DFT results

## KY7Mo8F48 in P-1
r2SCAN+U results
formation energy per atom: -3.47 eV/atom

## La₂Pd₄Cu₃ in Cmce
r²SCAN results
formation energy per atom: -0.54 eV/atom

## Ca₂Ti₂O₅Br₂ in I4/mmm
r2SCAN+rVV10 results
formation energy per atom: -3.14 eV/atom

## tetragonal double perovskite Sr₂GaSbO₆
r²SCAN results
formation energy per atom: -2.47 eV/atom

## Hf₂Ge in I4/mcm
PBEsol results
formation energy per atom: -0.72 eV/atom

## Tm₂Ni₂Pb in Cmmm
r²SCAN results
formation energy per atom: -0.56 eV/atom

## Zr₃Ge₂ in P4/mbm
r²SCAN results
formation energy per atom: -0.90 eV/atom

## Mn₅SiB₂ in I4/mcm
PBEsol results
formation energy per atom: -0.42 eV/atom

## HfZrAs in Pnma
r²SCAN results
formation energy per atom: -0.97 eV/atom

## Hf₂ZrFe₉ in R3̄m
r²SCAN results
formation energy per atom: -0.16 eV/atom

## Li₄PtIn in P6/mmm
r²SCAN results
formation energy per atom: -0.46 eV/atom

## Ni₈Zn in P3̄1m
r2SCAN+rVV10 results
formation energy per atom: -0.04 eV/atom

## P₄S₇ in P2₁/c
r2SCAN+rVV10 results
formation energy per atom: -0.22 eV/atom
expt.: formation enthalpy = -257.4 kJ/mol (298 K)

## Ho₄PdGa₁₂ in Im3̄m
r²SCAN results
formation energy per atom: -0.65 eV/atom

## ScAsO₄ in I4₁/a
r2SCAN+rVV10 results
formation energy per atom: -2.54 eV/atom

## Zr₄AlN₂ in P6₃/mmc
r²SCAN results
formation energy per atom: -1.26 eV/atom